Computed values

A Zr atom (in Cl3Zr; bonded to 3 Cl, and to 3 O of the surface) of reacted ZrCl4 (split into Cl3Zr (on O) and Cl (with no bond to the surface)) on Si(111), with one OH on each top Si atom (coverage 0.87 per nm²) was studied in r²SCAN+rVV10 (remark: an idealized termination; other products may be lower), where its shortest bond length Zr-Cl equals 2.34 Å, its longest bond length Zr-Cl equals 2.42 Å, its shortest bond length Zr-O (to the surface) equals 2.18 Å, its longest bond length Zr-O (to the surface) equals 2.34 Å and its height above the adsorbate-free surface's top heavy atom equals 1.3 Å.